## SrMg11Au (space group C2/m)
r²SCAN results
states at the Fermi level per eV per atom of its element (Sr 4d): 1.37
states at the Fermi level per eV per atom of its element (Au 5d): 0.054

## Cs3MoBr7 (space group Cm)
r²SCAN+U+rVV10 shifted to the HSE06 gap results
refractive index at 589 nm (at 54° from c): 1.67
refractive index at 589 nm (at 35° from a): 1.77
refractive index at 589 nm (along b): 1.78

## triclinic Pt2Pd7Fe2 (space group P-1)
r²SCAN results
mean Bader basin volume (Fe): 10.4 Å³
mean Bader basin volume (Pd): 15.0 Å³
mean Bader basin volume (Pt): 17.4 Å³

## LaPd2Al2 (space group I4/mmm)
r²SCAN results
states at the Fermi level: 0.69 per eV per atom

## cubic ZnZrMgSc (space group F-43m)
r²SCAN results
energy of formation: -0.11 eV/atom

## tetragonal Co2FeTi (space group P4/mmm)
r²SCAN results
site moments (Ti): -0.31 μB
site moments (Fe): 3.13 μB
site moments (Co): 1.62 μB

## rhombohedral MgGa2S4 (magnesium gallium sulfide) (space group R-3m)
r²SCAN+rVV10 results
hydrostatic bulk modulus: 38.7 GPa

## hexagonal TaHfCAs (space group P63mc)
r²SCAN results
reflectance (450 nm): 39 %
reflectance (550 nm): 48 %
reflectance (633 nm): 54 %
reflectance (650 nm): 54 %

## orthorhombic PuSc2MnO8 (space group Cmmm)
HSE06 results
theoretical band gap: 1.73 eV

## monoclinic Ag2BaSe2 (space group C2/c)
r²SCAN+rVV10 results
elastic constant (C44): 2.6 GPa
elastic constant (C55): 7.7 GPa
elastic constant (C66): 33.8 GPa
elastic constant (C15): 3.4 GPa
elastic constant (C25): 5.0 GPa
elastic constant (C35): 3.1 GPa

## KTiI3 (space group P1)
HSE06 results
sizes of the largest moments within atomic spheres (Ti): 1.66 μB

## monoclinic LiNbO3 (LN) (space group P21/c)
r²SCAN results
electron mass (at 2° from c): 3.8 m_e
electron mass (along b): 11 m_e
electron mass (at 2° from the normal to the bc plane): 25 m_e

## monoclinic ordered In0.75Ga0.25N (space group Cm)
r²SCAN shifted to the HSE06 gap results
refractive index at long wavelengths: 2.60
electronic permittivity: 6.76
refractive index at 589 nm: 2.56
birefringence at long wavelengths: 0.031
birefringence at 589 nm: 0.097
onset of direct absorption at 1 per μm: 1.07 eV

## hexagonal Al3ZnHf2 (space group P63/mmc)
r²SCAN results
unscreened plasma energy of free electrons: 3.01 eV
least unscreened plasma energy over polarisations: 2.79 eV
lowest plasmon: 16.83 eV
sunlight absorbed by an opaque piece: 43 %
daylight through a 10 nm film: 20 %
width of hyperbolic range: 0.00 eV

## tetragonal Tc2GdP2 (space group I4/mmm)
r²SCAN results
unscreened plasma energy of free electrons: 4.61 eV
least unscreened plasma energy over polarisations: 4.08 eV
lowest plasmon: 19.97 eV
sunlight absorbed by an opaque piece: 48 %
daylight through a 10 nm film: 30 %
width of hyperbolic range: 0.00 eV

## tetragonal PdMn4Hf5 (space group P4/mmm)
r²SCAN results
net moment: 0.00 μB/atom

## rhombohedral VTl2Te3O12 (space group R-3m)
r²SCAN results
net moment: 0.00 μB/atom

## orthorhombic NbTi6Sb (space group Amm2)
r²SCAN results
theoretical band gap: 0.00 eV

## tetragonal Sn2CuTi (space group P4/nmm)
r²SCAN results
absorption of a small sphere in water (400 to 700 nm): 11 μm²/μm³
absorption of a small sphere in water (700 to 1350 nm): 3.8 μm²/μm³

## orthorhombic AlNiTa (space group Imma)
r²SCAN results
width of hyperbolic range: 0.00 eV
mean interband ε2 from 800 to 2500 nm: 42

## trigonal SnAu2Te3 (space group P-3m1)
r²SCAN+rVV10 results
states at the Fermi level per eV per atom of its element (Au 5d): 0.14
states at the Fermi level per eV per atom of its element (Sn 5s): 0.074
states at the Fermi level per eV per atom of its element (Sn 5p): 0.35
states at the Fermi level per eV per atom of its element (Te 5s): 0.023
states at the Fermi level per eV per atom of its element (Te 5p): 0.45

## K2As2Se3S (space group P1)
r²SCAN+rVV10 results
electrons per atom (filled shells, K 3p): 6.0
band centre from the valence band top (filled shells, K 3p): -13.15 eV
electrons per atom (filled shells, As 4s): 1.8
band centre from the valence band top (filled shells, As 4s): -10.20 eV
electrons per atom (filled shells, As 4p): 2.8
electrons per atom (filled shells, Se 4p): 4.6

## rhombohedral Ra2MgB2O6 (space group R-3m)
r²SCAN results
theoretical least direct gap: 5.12 eV
theoretical band gap with spin-orbit coupling: 5.13 eV

## cubic Fr2ZnFeC6N6 (space group Fm-3m), 57Fe Mössbauer effect
r²SCAN results
isomer shift against α-iron (Fe): -0.17 mm/s
quadrupole splitting (Fe): 0.00 mm/s